Calculated properties

GGA-PBEsol gives a neutral Ta-on-Nb antisite defect (site 1 of 3) in Hf$_{4}$TaNb$_{3}$N$_{8}$ [Pm] (32-site supercell, all Δμ = 0 relative to the elemental phases) a ΔE$_{f}$ of 0.09 eV. DFT-LDA gives the (110) surface of Ag2Cu7 [Immm] (4.2 Å film) (remark: doubtful: it includes the strain energy of another functional's geometry) a γ$_{surf}$ of 1.57 J m⁻². r²SCAN gives a substitutional In impurity at the Zr site (6-fold site) in hexagonal zirconium monoxide [P-62m] (substituted fraction x = 1/18) a unit-cell parameter a of 5.306 angstrom, a lattice parameter c of 3.219 angstrom, an average nearest-neighbor distance at the 6-coordinate dopant site of 2.461 angstrom and a volumetric strain based on volume per atom of 1.640 %. r²SCAN predicts that Br substituting for S (site 2 of 4) in Y5S7 [C2/m] (1 in 21) has a unit-cell parameter a of 12.92 angstrom, a cell length b of 3.802 angstrom, a lattice parameter c of 11.62 angstrom, an average nearest-neighbor distance at the 4-coordinate dopant site of 2.932 angstrom and a volumetric strain based on volume per atom of 0.654 %.